Computed values

r²SCAN predicts that the (110) surface of NiIr3 in Pm-3m has an E_vac − EF of 5.00 eV.
r²SCAN gives the (100) orthorhombic Ag8Ba surface in Cmcm an E_vac − EF of 3.81 eV.
r²SCAN predicts that the (10-12) surface of Ti4GaC3 in P63/mmc has an E_vac − EF of 3.49 eV.
r²SCAN gives the (114) tetragonal Al3Pd4Zn surface in I4/mmm an E_vac − EF of 4.83 eV.
r2SCAN+rVV10 gives the (170) orthorhombic Bi3In4 surface in Cmcm an E_vac − EF of 4.17 eV.
r²SCAN gives the (10-12) hexagonal GaLiZn surface in P63/mmc an E_vac − EF of 3.91 eV.
r²SCAN predicts that the (210) cubic ordered W0.5Mo0.5Tc surface in Fm-3m has an E_vac − EF of 4.28 eV.
r²SCAN gives the (10-14) rhombohedral CuLaO3 surface an E_vac − EF of 5.84 eV.
Experiment gives NbC (Fm-3m) a work function of 3.8 eV. r²SCAN gives the (10-12) surface of NbC in P63/mmc an E_vac − EF of 3.46 eV.
r²SCAN gives the (010) orthorhombic As4Ba2GaMn3 surface in C222 an E_vac − EF of 1.77 eV.
r²SCAN gives the (112) tetragonal Cu4S8Si5 surface in I-4m2 an E_vac − EF of 5.22 eV.
r²SCAN gives the (10-10) hexagonal C3ReW2 surface in P-62c an E_vac − EF of 4.93 eV.
r²SCAN gives the (130) orthorhombic NV3 surface in C2221 an E_vac − EF of 3.61 eV.
PBEsol gives the (010) orthorhombic Ga2Ge2Ir2RuZn surface in Pnn2 an E_vac − EF of 4.70 eV.
r²SCAN predicts that the (010) monoclinic Mo6N4Nb surface in C2/m has an E_vac − EF of 3.58 eV.
r²SCAN gives the (201) cubic AlIrNb6 surface in Pm-3 an E_vac − EF of 4.13 eV.
r²SCAN gives the (150) β-tungsten monoboride surface an E_vac − EF of 4.73 eV.
r2SCAN+rVV10 gives the (10-12) hexagonal GeHf4N3 surface in P63/mmc an E_vac − EF of 3.42 eV.
PBEsol predicts that the (111) surface of In8AsO8 in Fm-3m has an E_vac − EF of 4.92 eV.
r²SCAN predicts that the (131) surface of FeIr5 in Cmmm has an E_vac − EF of 5.34 eV.
r²SCAN predicts that the (211) tetragonal Eu3O8Ta2 surface in I41/a has an E_vac − EF of 2.38 eV.
r²SCAN predicts that the (111) cubic Ga7Rh3 surface in Im-3m has an E_vac − EF of 4.37 eV.
PBEsol predicts that the (211) cubic AlOs2Ti surface in Fm-3m has an E_vac − EF of 4.50 eV.
r²SCAN gives the (114) surface of ZrSi in I41/amd an E_vac − EF of 3.69 eV.
r²SCAN predicts that the (110) surface of GdFePd6 in Fm-3m has an E_vac − EF of 4.05 eV.
r²SCAN predicts that the (111) tetragonal Al3Ru surface in I4/mmm has an E_vac − EF of 4.33 eV.
r²SCAN gives the (10-17) surface of ScTi4B6C2 in R-3m an E_vac − EF of 4.17 eV.
r²SCAN gives the (010) orthorhombic PdSr2 surface in Pnma an E_vac − EF of 2.48 eV.
r²SCAN predicts that the (001) tetragonal Be6Ni2Si surface in I41/amd (NM calculation) has an E_vac − EF of 4.98 eV.
r²SCAN gives the (10-13) hexagonal C2MoTc2 surface in P63/mmc an E_vac − EF of 4.49 eV.
PBEsol predicts that the (310) surface of Sc3SnB in Pm-3m has an E_vac − EF of 3.38 eV.
r2SCAN+rVV10 predicts that the (10-14) rhombohedral In3Te surface in R-3m has an E_vac − EF of 3.99 eV.